Calculated properties

According to r2SCAN, a lattice N atom given an initial recoil energy in cubic BN (boron nitride) [F-43m] (primary knock-on atom with 4 bonds to B, initial kinetic energy 56.3 eV, directed along [0.32 -0.48 1], 26° from head-on with a bonded neighbor, aimed 0.6 Å wide of the N atom 4.4 Å ahead, one 184-atom simulation at 0 K) (remark: not checked against measurements) has a potential energy over the perfect crystal's (at the trajectory's highest frame) of 46.61 eV.